formula  system  theory  remark  result
amorphous 1:4:1 indium-gallium-zinc oxide  hydroxyl's H at interstitial H (charge +1)  LAK on r2SCAN geometries  such values missed their lab check, which had only other elements; a learned potential made the glass; some sites include a lasting rearrangement of the glass  ²H quadrupole coupling e²qQ/h (C_Q), average magnitude over the 6 sites with the H-bearing O bonded to 1 In and 1 Ga 0.251 MHz; ²H quadrupole coupling e²qQ/h (C_Q), average magnitude over the 3 sites with the H-bearing O bonded to 1 In and 2 Ga 0.186 MHz; size of the quadrupole coupling C_Q of ²H (mean over the 4 sites where its O is bonded to 1 In, 1 Ga and 1 Zn) 0.243 MHz
amorphous indium gallium oxide with an atomic In:Ga ratio of 1:2  hydroxyl's H at interstitial H (charge -1; with two electrons trapped on metals)  HSE06 on r2SCAN geometries  such values missed their lab check, which had only other elements; a learned potential made the glass; some sites may ionize in a larger cell; some sites aren't minima in HSE06; most sites include a lasting rearrangement of the glass; most sites are probably less stable than at charge +1  ²H quadrupole coupling e²qQ/h (C_Q), average magnitude over the 4 sites with the H-bearing O bonded to 2 In and 1 Ga 0.231 MHz; ²H quadrupole coupling e²qQ/h (C_Q), average magnitude over the 11 sites with the H-bearing O bonded to 1 In and 1 Ga 0.250 MHz; ²H quadrupole coupling e²qQ/h (C_Q), average magnitude over the 7 sites with the H-bearing O bonded to 1 In and 2 Ga 0.221 MHz
amorphous 2:1:2 indium-gallium-zinc oxide  H on metal at an O vacancy holding one H (charge -1; with two electrons trapped on metals)  DFT-r2SCAN  such values missed their lab check, which had only other elements; a learned potential made the glass; most sites may ionize in a larger cell; some sites aren't minima in HSE06; some sites include a lasting rearrangement of the glass; most sites are probably less stable than at charge +1  mean abs(C_Q) of ²H over 5 sites coordinated by 2 In and 1 Zn 0.046 MHz; ²H NQCC magnitude abs(C_Q), averaged over the 3 sites where it is bonded to 2 Zn 0.063 MHz
non-crystalline Ga$_2$O$_3$  H on metal at an O vacancy holding one H (charge -1; with two electrons trapped on metals)  DFT-r2SCAN  such values missed their lab check, which had only other elements; a learned potential made the glass; some sites aren't minima in HSE06; some sites include a lasting rearrangement of the glass  avg. absolute ²H QCC (C_Q, 27 sites) 0.076 MHz; min. absolute ²H QCC (C_Q, 27 sites) 0.055 MHz; highest absolute value of C_Q(²H) across 27 sites 0.101 MHz; variability (1 SD) in the magnitude of the ²H QCC (C_Q) across 27 sites 0.012 MHz; ²H NQCC magnitude abs(C_Q), averaged over the 11 sites where it is bonded to 1 Ga 0.079 MHz; ²H NQCC magnitude abs(C_Q), averaged over the 16 sites where it is bonded to 2 Ga 0.074 MHz
amorphous indium zinc oxide with an atomic In:Zn ratio of 2:1  H on metal at interstitial H (charge -1)  LAK on r2SCAN geometries  such values missed their lab check, which had only other elements; a learned potential made the glass; some sites may ionize in a larger cell; some sites aren't minima in HSE06; some sites include a lasting rearrangement of the glass; most sites probably have a lower form  avg. absolute ²H QCC (C_Q, 33 sites) 0.055 MHz; min. absolute ²H QCC (C_Q, 33 sites) 0.020 MHz; highest absolute value of C_Q(²H) across 33 sites 0.087 MHz; variability (1 SD) in the magnitude of the ²H QCC (C_Q) across 33 sites 0.016 MHz; ²H NQCC magnitude abs(C_Q), averaged over the 13 sites where it is bonded to 2 In 0.058 MHz; mean abs(C_Q) of ²H over 9 sites coordinated by 1 In and 1 Zn 0.058 MHz
amorphous indium gallium oxide with an atomic In:Ga ratio of 2:1  hydroxyl's H at interstitial H (charge +1)  DFT-r2SCAN  such values missed their lab check, which had only other elements; a learned potential made the glass; some sites include a lasting rearrangement of the glass  ²H NQCC magnitude abs(C_Q), averaged over the 11 sites where its O is bonded to 3 In 0.210 MHz; ²H quadrupole coupling e²qQ/h (C_Q), average magnitude over the 3 sites with the H-bearing O bonded to 1 In and 1 Ga 0.215 MHz; ²H quadrupole coupling e²qQ/h (C_Q), average magnitude over the 7 sites with the H-bearing O bonded to 1 In and 2 Ga 0.206 MHz
amorphous indium gallium oxide with an atomic In:Ga ratio of 1:5  H on metal at an O vacancy holding one H (charge +1)  HSE06 on r2SCAN geometries  such values missed their lab check, which had only other elements; a learned potential made the glass; some sites aren't minima in HSE06; some sites include a lasting rearrangement of the glass  avg. absolute ²H QCC (C_Q, 24 sites) 0.076 MHz; min. absolute ²H QCC (C_Q, 24 sites) 0.042 MHz; highest absolute value of C_Q(²H) across 24 sites 0.104 MHz; variability (1 SD) in the magnitude of the ²H QCC (C_Q) across 24 sites 0.013 MHz; ²H NQCC magnitude abs(C_Q), averaged over the 5 sites where it is bonded to 1 Ga 0.075 MHz; ²H NQCC magnitude abs(C_Q), averaged over the 13 sites where it is bonded to 2 Ga 0.079 MHz
amorphous InGaZnO4 (cooled at 3 K/ps)  H on metal at interstitial H (charge -1)  DFT-r2SCAN  such values missed their lab check, which had only other elements; a learned potential made the glass; most sites include a lasting rearrangement of the glass; most sites probably have a lower form  mean abs(C_Q) of ²H over 4 sites coordinated by 1 In and 1 Ga 0.051 MHz
amorphous gallium zinc oxide with an atomic Ga:Zn ratio of 1:1  hydroxyl's H at interstitial H (charge -1; with two electrons trapped on metals)  LAK on r2SCAN geometries  such values missed their lab check, which had only other elements; a learned potential made the glass; some sites may ionize in a larger cell; most sites include a lasting rearrangement of the glass  ²H NQCC magnitude abs(C_Q), averaged over the 6 sites where its O is bonded to 2 Zn 0.263 MHz; ²H NQCC magnitude abs(C_Q), averaged over the 6 sites where its O is bonded to 3 Zn 0.204 MHz